Calculated properties

r2SCAN predicts that the (010) surface of NbCo2B4 (Immm) (slab: large) has a meta-GGA (r2SCAN) adsorption energy for *F of -2.186 eV. r2SCAN gives rhombohedral Zr₂PS₂ (R3̄m) a ΔEf of -1.67 eV atom⁻¹. HSE06 gives triclinic Ga₂BaSiS₆ (P1) a calculated electronic band gap of 3.85 eV. Measurements on Ga2BaSiS6 (trigonal, R3) find a band gap of 3.75 eV. r2SCAN gives Sc5Pt3 (P63/mcm) an average volume per atom of 19.4 A^3/atom.